Computed values

transition-state theory on rev-vdW-DF2//r2SCAN+rVV10 gives RuO4 adsorbed on a full inhibitor layer of HCOOH (bound by HCOOH + OH* → CHO2* + H2O; 4.1 per nm²) on amorphous SiO2 with 4.1 OH per nm² (1.45 nm² cell, gas at 10 Pa) (remark: not checked against measurements; one patch of a glass that a learned potential made; the slab has a lower form; with estimated vibrations) a log10 θeq of the intact molecule at 250 °C, neglecting reactions of -7.5.
r2SCAN predicts that interstitial F in 4H-SiC (space group P63mc) (4H polytype, charge -1, C3v symmetry, local vibrational mode: the 2nd highest of 2 found about its light atoms, mostly of atoms other than the defect's F, 2-fold degenerate, in a phonon gap) (remark: further local modes may be missing) has a higher of the kinetic energy distribution (KED) fractions for the 2 carbon atoms 2.26 Å from the defect's fluorine of 0.24, a fraction of the mode's kinetic energy on a C atom 2.27 Å from the defect's F atom of 0.21, a squared amplitude of the normalised mass-weighted eigenvector on a C atom 2.26 Å from the defect F, smaller of 2 such values of 0.19, a fraction of the mode's kinetic energy on a Si atom 1.86 Å from the defect's F atom of 0.02, a higher of the kinetic energy distribution (KED) fractions for the 2 silicon atoms 1.87 Å from the defect's fluorine of 0.02 and a squared amplitude of the normalised mass-weighted eigenvector on a Si atom 1.87 Å from the defect F, smaller of 2 such values of 0.02.
RPBE on rescaled rev-vdW-DF2 geometries predicts that substitutional Sb at a site 3.7 Å below the Cu(110) surface (remark: the same calculation in rev-vdW-DF2 missed its lab check on pure metals) has a formation energy of substitutional Sb at the Cu site relative to SbH3(g) − 3/2 H2(g) and Cu(s) of -0.39 eV.
rev-vdW-DF2//r2SCAN+rVV10 predicts that the reaction 1/2 F2(g) → F(surface) on bare buckled-dimer Si(100), p(2×2) cell, following fluorine adsorption to 6.8 × 10¹⁴ cm⁻² (1.18 nm² cell) (remark: r2SCAN+rVV10 missed its lab check on metals) has a mean reaction energy between zero coverage and this coverage of -4.59 eV and an interval-averaged reaction energy (coverage from 5.1/nm² to the current coverage) of -4.60 eV.